Compound, Space group, Functional, Remark, Result
La4Ru12Rh3SbAs48, R-3, r2SCAN meta-GGA, -, density 7.56 g/cm^3; ΔE vs. competing phases 35 meV atom⁻¹; cohesive energy (E_coh) 4.19 eV atom⁻¹; density of states at the Fermi level 0.10 per eV per atom
SrMg3Hf4O12, R3, r2SCAN meta-GGA, -, density 7.34 g/cm^3; ΔE vs. competing phases 81 meV atom⁻¹; cohesive energy (E_coh) 6.76 eV atom⁻¹
TaIr4Ge, P21/m, r2SCAN meta-GGA, -, density 18.99 g/cm^3; cohesive energy (E_coh) 7.24 eV atom⁻¹; density of states at the Fermi level 0.312 per eV per atom
LiCuZnSiS4, I-4, HSE06 hybrid DFT, -, E_f -0.93 eV atom⁻¹
SrY2Sc2Si2S, P4/nmm, r2SCAN meta-GGA, the magnetic order is undecided, largest atomic magnetic moment 0.25 Bohr magnetons; μ_0M_s 0.09 T; abs(P(EF)) 44 %; energy of the lowest non-ferromagnetic order relative to the ferromagnetic state 0.0 meV per magnetic atom
Rb2CdO2, P-62m, r2SCAN meta-GGA, -, density 4.30 g/cm^3; ΔE vs. competing phases 245 meV atom⁻¹; cohesive energy (E_coh) 2.65 eV atom⁻¹
Al15Sn8SbO32 (010), P1, r2SCAN meta-GGA, -, E_surf 0.67 J/m²
Pb8Cr7SiO32, P1, r2SCAN meta-GGA, -, B0 33 GPa